DFT results

InCl (001) surface (space group Cmcm), 11.2 Å slab
functional: DFT-PBEsol
surface energy: 0.17 J/m²

NaMoO₂ (112̄0) surface (space group R3̄m), 5.6 Å slab
functional: DFT-PBEsol
surface energy: 1.00 J/m²

HfGeO4 (space group Cmmm), (100) surface, 12.9 Å film
functional: DFT-PBE
remark: doubtful: it includes the strain energy of another functional's geometry
surface energy: 0.74 J/m²

clausthalite (PbSe), (110) slab, 11.0 Å slab
functional: PET-MAD-S 1.6 (machine-learned potential)
surface energy: 0.48 J/m²

PdNiGeSi (100) surface (space group Pmn2₁), 5.2 Å slab
functional: rSCAN
remark: doubtful: it includes the strain energy of another functional's geometry
surface energy: 1.35 J/m²

tetragonal ZrO₂ (100) surface, 5.4 Å slab
functional: SevenNet-0 (machine-learned potential)
surface energy: 1.45 J/m²
expt.: ZrO2 (tetragonal, P42/nmc): mean surface energy 0.9 J/m² (powder, nanostructure, surface enthalpy, nanocrystalline, area from XRD crystallite size, oxide melt solution calorimetry)

FeB-type TiSi (100) surface (space group Pnma), 16.3 Å slab
functional: DFT-PBE
surface energy: 2.34 J/m²

zinc-blende CdS (110) surface, 8.4 Å slab
functional: DFT-PBE
surface energy: 0.35 J/m²

MnP-type CrP (100) surface, 8.0 Å slab
functional: DFT-r2SCAN
remark: doubtful: it includes the strain energy of another functional's geometry
surface energy: 2.38 J/m²

ordered NaTa₀.₅Nb₀.₅O₃ (112̄0) surface (space group R3̄), 11.0 Å slab
functional: PW91
remark: doubtful: it includes the strain energy of another functional's geometry
surface energy: 0.86 J/m²

AlBP₂ (100) surface (space group C2/m), 17.6 Å slab
functional: DFT (LDA)
remark: doubtful: it includes the strain energy of another functional's geometry
surface energy: 0.88 J/m²

ordered Hf₀.₅Ti₀.₅O₂ (001) surface (space group P2/c), 5.1 Å slab
functional: MACE-MPA-0 (machine-learned potential)
surface energy: 1.05 J/m²

LaPd₂Sb₂ (100) surface (space group P4/nmm), 4.6 Å slab
functional: rev-vdW-DF2
remark: doubtful: it includes the strain energy of another functional's geometry
surface energy: 0.77 J/m²

RuNiGeSi (100) surface (space group P2₁), 14.0 Å slab
functional: vdW-DF
remark: doubtful: it includes the strain energy of another functional's geometry
surface energy: 1.21 J/m²

layered hexagonal AlN (space group P63/mmc), (11-20) surface, 5.0 Å film
functional: r²SCAN+D3(BJ)
surface energy: 2.52 J/m²

Na₂PtH₆ (110) surface (space group Fm3̄m), 7.7 Å slab
functional: DFT-r2SCAN
surface energy: 0.32 J/m²